DFT results

CaBiO2Br (space group Cmcm) was studied in r2SCAN+rVV10, where its calculated density equals 6.18 g/cm³.
ReSrO$_4$Cl (space group #31) was studied in r2SCAN, where its calculated density equals 5.30 g/cm³ and its cohesive energy equals 5.48 eV atom⁻¹.
Within r2SCAN, CuSr$_4$O$_5$ (space group #63) is found to have a calculated density of 5.10 g/cm³, an energy above the convex hull of competing phases of 29 meV atom⁻¹ and a cohesive energy of 5.08 eV atom⁻¹.
VCuCs$_2$S$_4$ (space group #44) was studied in r2SCAN+rVV10, where its calculated density equals 3.75 g/cm³ and its cohesive energy equals 4.12 eV atom⁻¹.
Within r2SCAN, Pt2SnSb (space group P-6m2) is found to have a calculated density of 12.74 g/cm³, an energy above the convex hull of competing phases of -1 meV atom⁻¹, a cohesive energy of 4.82 eV atom⁻¹ and a density of states at the Fermi level of 0.36 per eV per atom.
MgCoGa2 (space group P-421m) was studied in PBE, where its calculated density equals 5.38 g/cm³, its energy above the convex hull of competing phases equals 34 meV atom⁻¹ and its cohesive energy equals 3.18 eV atom⁻¹.
ZnCuMn$_3$ (space group #107) was studied in r2SCAN, where its calculated density equals 7.12 g/cm³, its cohesive energy equals 3.10 eV atom⁻¹ and its density of states at the Fermi level equals 0.43 per eV per atom.
Within r2SCAN, HfNbTc2 (space group Fm-3m) is found to have a calculated density of 11.73 g/cm³, an energy above the convex hull of competing phases of -26 meV atom⁻¹, a cohesive energy of 6.81 eV atom⁻¹ and a density of states at the Fermi level of 0.80 per eV per atom.